Simulation summary

KAsH in C2/m | r2SCAN shifted to the HSE06 gap | n (E ∥ b, λ = 589 nm) 2.04 | refractive index at 589 nm at 28° to the c axis 2.13 | n(589 nm) at 32° from the a axis 2.68